Computed values

1. hexagonal CoCN2 (P63/mmc, hexagonal), absolute temperature 300 K: r2SCAN κ_lat 9.8 W/(m K), k_L (no isotope scattering) 9.8 W/(m K), lattice contribution to the thermal conductivity with 100 nm grains 7.3 W/(m K), lattice heat diffusivity 3.6 mm²/s, constant-volume heat capacity 2.76 MJ/(m³ K), anharmonic phonon line width in % of frequency (heat-capacity-weighted average) 2.6
2. orthorhombic Cu4Au2Al (Cmmm, orthorhombic), 197Au Mössbauer spectrum: r2SCAN QS(Au) 2.02 mm/s, electric field gradient V_zz at Au 17.3 ×10²¹ V/m², EFG asymmetry parameter η at the Au site 0.79
3. rhombohedral ScNb6Cl18 (R-3, rhombohedral): r2SCAN+rVV10 ΔE_hull 5 meV atom⁻¹, cohesive energy 4.50 eV atom⁻¹, density ρ 3.41 g/cc
4. monoclinic AgMgPdF6 (C2/c, monoclinic): r2SCAN opposite-spin valence band edge below the VBM 0.33 eV, spin splitting between the conduction band edges 0.60 eV
5. Ba2ZnSi2O7 (C2/c), O vacancy, site 8f at 0.2 0.16 0.76: HSE06 (remark: further charges may be stable) transition level ε(0/+2) measured from the VBM 2.81 eV, transition level ε(0/+2) measured down from the CBM 3.10 eV
6. monoclinic Sr2AuZnN (P21/m, monoclinic), 197Au Mössbauer spectrum: r2SCAN QS(Au) 2.80 mm/s, electric field gradient V_zz at Au 23.8 ×10²¹ V/m², EFG asymmetry parameter η at the Au site 0.84
7. P-6m2 MoP(10-10) on I4mm Pb2ZrTiO6(100) [perovskite (110)]: r2SCAN+rVV10 (remark: this method failed a lab check: work of separation) work of separation W_sep 0.87 J m-2
8. ErVO3 (Pnma): r2SCAN+U (remark: 4f levels left out; 4f moments left out) band gap pressure coefficient -10.8 meV/GPa, calculated V(dE_g/dV) 2.21 eV, calculated change in the smallest direct energy gap per unit volumetric strain 2.05 eV, normalized volume derivative of the magnetic moment, (V/M)(dM/dV) 0.13
9. non-crystalline Si40N40O20 (at.%), substitutional carbon on the nitrogen site (CN): HSE06 (remark: this method missed its lab check in oxides; a learned potential made the glass; only 2 of 6 sites gave a value) standard deviation over sites of the vertical charge transition level above the VBM, charge +1 to 0 1.19 eV, standard deviation over sites of the vertical charge transition level above the VBM, charge 0 to +1 0.70 eV
10. monoclinic MnRh2Ir8 (C2/m, monoclinic): r2SCAN+SOC orbital moment μ_L of Rh for b-axis magnetisation 0.004 Bohr magnetons, orbital magnetic moment of manganese with spins along [0.22 0 1] 0.086 Bohr magnetons, orbital magnetic moment of rhodium with spins along [0.22 0 1] -0.003 Bohr magnetons
11. pyrochlore Lu2Ru2O7, neutral vacant ruthenium site (VRu), Ru-rich conditions: r2SCAN (remark: ends as Lu on Ru's site beside a vacancy of Lu) formation energy 3.46 eV
12. orthorhombic LiAuSe (Fddd, orthorhombic), 197Au Mössbauer spectrum: r2SCAN QS(Au) -4.71 mm/s, electric field gradient V_zz at Au -44.1 ×10²¹ V/m², EFG asymmetry parameter η at the Au site 0.20
13. orthorhombic VWO4 (Cmcm, orthorhombic): r2SCAN+U V spin moment magnitude (with SOC) 1.54 Bohr magnetons, W spin moment magnitude (with SOC) 0.47 Bohr magnetons, total spin moment M_spin with spin–orbit coupling (SOC) 2.98 μB per formula unit
14. tetragonal ScTiCoRu (P4mm, tetragonal): r2SCAN+SOC MAE/V -0.070 MJ/m³, magnetic anisotropy ΔE -0.026 meV per magnetic atom
15. rhombohedral Ni3PdPt3 (R-3, rhombohedral): r2SCAN electric field gradient V_zz at Pt -2.78 ×10²¹ V/m², EFG asymmetry parameter η at the Pt site 0.45
16. hexagonal MgZrCu (P-62m, hexagonal): r2SCAN Curie temperature 73 K, T_MFA 89 K, Weiss temperature 89 K
17. tetragonal Ni2PtSn (P4/mmm, tetragonal): r2SCAN electric field gradient V_zz at Pt -18.9 ×10²¹ V/m², EFG asymmetry parameter η at the Pt site 0.00
18. Fm-3m PbS(100) on Pbam PbZrO3(001): r2SCAN+rVV10 with HSE06 band edges (remark: this method missed its lab check) conduction band step from PbZrO3 to PbS -1.41 eV
19. orthorhombic SrCa2Ge (Cmcm, orthorhombic): r2SCAN magnetization M 0.01 μB per atom
20. GaSb0.375As0.625/AlSb0.1875As0.8125 interface, strained to AlSb0.1875As0.8125 (001): HSE06+SOC conduction band step from GaSb0.375As0.625 to AlSb0.1875As0.8125 0.169 eV
21. tetragonal Ti4CrBi2 (I4/mcm, tetragonal): r2SCAN mean spins by Hirshfeld partitioning (Cr) 1.12 μB
22. monoclinic ordered BeSnAs1.5P0.5 (C2, monoclinic): r2SCAN lattice vibrational free energy at 298 K 6 meV atom⁻¹
23. monoclinic Hf2AuAl2 (C2/m, monoclinic): r2SCAN electric field gradient V_zz at Au 17.4 ×10²¹ V/m², EFG asymmetry parameter η at the Au site 0.18, Au quadrupolar coupling magnitude 230 MHz, maximum gold nuclear quadrupole resonance (NQR) frequency 116 MHz
24. triclinic LaBi6O4(PO4)4 (P-1, triclinic): HSE06 calculated minimum direct band gap 1.21 eV, calculated energy gap including spin-orbit interaction 0.97 eV
25. monoclinic LaAsO3 (P21/m, monoclinic): GW (G0W0@r2SCAN) calculated bandgap energy 4.67 eV
26. trigonal ordered Hg0.5Cd0.5Te (P3m1, trigonal): r2SCAN+rVV10 electric field gradient V_zz at Hg -0.31 ×10²¹ V/m², EFG asymmetry parameter η at the Hg site 0.00, Hg quadrupolar coupling magnitude 2.92 MHz, maximum mercury nuclear quadrupole resonance (NQR) frequency 1.46 MHz
27. Ba5V3O12F (P63/m), Cl on O's site, site 12i at 0.09 0.35 0.58, in the growth that favours it most: r2SCAN with HSE06 band edges (remark: further charges may be stable) midgap formation energy 1.08 eV
28. tetragonal MgAl2SiN4 (I-42m, tetragonal): r2SCAN max. EO coefficient r_ij 0.80 pm/V, maximum electro-optic figure of merit n³r 6.88 pm/V, highest n³r normalized by the relative permittivity in the field direction 0.82 pm/V
29. BaAgAu2In (I-4m2): r2SCAN electric field gradient V_zz at Au -19.6 ×10²¹ V/m², EFG asymmetry parameter η at the Au site 0.57, Au quadrupolar coupling magnitude 259 MHz, maximum gold nuclear quadrupole resonance (NQR) frequency 137 MHz
30. tetragonal Ti5CrMn4 (P4/mmm, tetragonal): r2SCAN ΔE_hull 13 meV atom⁻¹, total DOS at the Fermi energy 0.71 per eV per atom, bare Sommerfeld coefficient 16.8 mJ/(mol K²)
31. tetragonal La3Ge2 (P4/mbm, tetragonal): r2SCAN ρ × λ (worst axis) 54.5 ×10⁻¹⁶ Ω m², spin polarization of the current 14 %
32. tetragonal AgMg2GaS4 (I-42m, tetragonal), vacant magnesium site (VMg): HSE06 (remark: further charges may be stable) transition level ε(0/+2) measured from the VBM 0.69 eV, transition level ε(0/+2) measured down from the CBM 2.58 eV